{"compound": "diamond cubic Si", "space_group": "Fd-3m", "system": "C on Si's site next to interstitial Co, charge 0, C2v symmetry", "method": "PBEsol at r²SCAN's lattice", "remark": "further local modes may be missing", "mean bond length d_C–Si from the defect C to its 4 nearest Si atoms (64-atom host supercell, 1×1×1 k-mesh) [angstrom]": 1.985}
{"compound": "ZnS", "space_group": "F-43m", "system": "extrinsic-type stacking fault on the (111) plane", "method": "PBEsol on r²SCAN geometries", "remark": "not checked against measurements", "fault energy per unit area [mJ/m²]": 12.0}
{"compound": "gas-phase dissociative ionization e⁻ + RuMe → Ru⁺ + CH3 + 2 e⁻", "method": "ωB97M-V//ωB97X-D3(BJ)", "remark": "not checked against measurements; an atom's spin-orbit lowering may be too small", "0 K thermochemical limit for the reaction [eV]": 9.23}
{"compound": "amorphous Al2O3 film surface with an areal OH density of 7.2/nm²", "system": "reaction O-H* + AlMe3 → O-AlMe2* + CH4 (AlMe3 = trimethylaluminium) at a full inhibitor layer of aniline (bound by aniline + OH* → C6H6N* + H2O; 4.5 per nm²), less one molecule per cell,, A = 1.11 nm² per cell", "method": "r²SCAN+rVV10", "remark": "not checked against measurements; one patch of a glass that a learned potential made; the slab has a lower form", "transition-state energy relative to the separated reactants [eV]": -0.01, "energy barrier with respect to the adsorbed state [eV]": 1.00, "shift of the transition-state energy by the inhibitor, inhibited less uninhibited surface, each at its best site [eV]": 1.52, "energy of the adsorbed products relative to the separated reactants [eV]": -1.95, "ΔE, separated reactants → separated products [eV]": -2.10}